DFT results

Ni$_8$Co$_3$Mn$_3$O$_{16}$ (space group C2/m, no. 12) by r2SCAN+U → magnetic moment 0.4 μB/atom
HfZr$_2$TiSi$_6$Se$_2$ (space group P4mm, no. 99) by DFT-r2SCAN → formation energy -0.7 eV/atom
KInNb$_2$B$_4$O$_{12}$ (space group Pc, no. 7) by DFT-HSE06 → calculated least direct gap 3.88 eV, calculated band gap with spin-orbit coupling 3.79 eV
Li3Ta8Os3Ir5Sn5Ge3 (space group Pmm2), (101) surface by DFT-r2SCAN (remark: may be polar) → surface energy 2.3 J/m2
AuSeO$_3$ (space group P$\bar{1}$, no. 2) by G₀W₀@r2SCAN (with r2SCAN's spin-orbit coupling added) → calculated least direct gap by G0W0 with spin-orbit coupling 2.76 eV, calculated excess of the least direct gap over the band gap by G0W0 with spin-orbit coupling 0.10 eV
Cs$_3$CuTi$_2$O$_6$ (space group P1, no. 1) by DFT-r2SCAN → formation energy -2.4 eV/atom
Ca$_3$USi$_2$O$_{10}$ (space group C2/m, no. 12) by DFT-HSE06 → magnetic moment 0.0 μB/atom
CoNi7 (space group P21/m) by DFT-r2SCAN → magnetic moment 0.9 μB/atom